Relaxed structures from a DFT study of the reaction HI* → H* + I* on Al-terminated Al3Ti(110) precovered with 6.4 I per nm²

They can include metastable forms and reference structures, such as a clean host or a free molecule. Learned potentials proposed many of the starting structures, and made any amorphous part.

A slab (Al66I9Ti18), relaxed in rev-vdW-DF2 with the first 48 atoms held:
93
Lattice="10.842 0 0 -2.7105 12.9145 0 0 0 27.5" pbc="T T F"
Al 1.355 2.152 6
Al 4.066 2.152 6
Al 6.776 2.152 6
Al 9.487 2.152 6
Al -1.355 6.457 6
Al 1.355 6.457 6
Al 4.066 6.457 6
Al 6.776 6.457 6
Al -1.355 10.762 6
Al 1.355 10.762 6
Al 4.066 10.762 6
Al 6.776 10.762 6
Al 0 0 7.355
Ti 2.711 0 7.355
Al 5.421 0 7.355
Ti 8.132 0 7.355
Ti 0 4.305 7.355
Al 2.71 4.305 7.355
Ti 5.421 4.305 7.355
Al 8.132 4.305 7.355
Al 0 8.61 7.355
Ti 2.711 8.61 7.355
Al 5.421 8.61 7.355
Ti 8.131 8.61 7.355
Al 1.355 2.152 8.71
Al 4.066 2.152 8.71
Al 6.776 2.152 8.71
Al 9.487 2.152 8.71
Al -1.355 6.457 8.71
Al 1.355 6.457 8.71
Al 4.066 6.457 8.71
Al 6.776 6.457 8.71
Al -1.355 10.762 8.71
Al 1.355 10.762 8.71
Al 4.066 10.762 8.71
Al 6.776 10.762 8.71
Ti 0 0 10.066
Al 2.711 0 10.066
Ti 5.421 0 10.066
Al 8.132 0 10.066
Al 0 4.305 10.066
Ti 2.71 4.305 10.066
Al 5.421 4.305 10.066
Ti 8.132 4.305 10.066
Ti 0 8.61 10.066
Al 2.711 8.61 10.066
Ti 5.421 8.61 10.066
Al 8.131 8.61 10.066
Al 1.344 2.137 11.362
Al 6.776 2.123 11.387
Al 9.494 2.135 11.361
Al 4.052 2.154 11.415
Al -1.355 6.486 11.386
Al 1.369 6.456 11.416
Al 4.077 6.473 11.362
Al 6.769 6.475 11.362
Al -1.341 10.772 11.369
Al 1.356 10.762 11.371
Al 4.051 10.752 11.368
Al 6.776 10.762 11.429
Ti 0.011 4.32 12.73
Ti 5.41 4.29 12.729
Ti 2.69 0.031 12.829
Ti 8.107 0.005 12.835
Ti 2.73 8.579 12.83
Ti 8.157 8.605 12.835
Al 5.388 0.024 12.894
Al 10.809 0.002 12.924
Al 2.71 4.305 12.944
Al 0.034 8.585 12.895
Al 5.454 8.609 12.924
Al 8.132 4.306 12.963
Al 1.374 2.158 14.034
Al 9.458 2.172 14.013
Al 6.72 2.282 14.04
Al -1.298 6.329 14.039
Al 6.805 6.439 14.014
Al 4.047 6.453 14.034
Al -1.415 10.698 13.98
Al 1.354 10.763 13.993
Al 4.126 10.828 13.979
Al 4.052 2.213 14.233
Al 1.369 6.396 14.233
Al 6.776 10.762 14.253
I 7.355 0.651 15.977
I 8.91 7.965 15.976
I 2.934 9.535 15.986
I -0.225 11.995 15.986
I -0.026 2.41 16.341
I 5.446 6.212 16.344
I 3.939 2.508 16.825
I 1.482 6.108 16.826
I 6.776 10.765 16.887
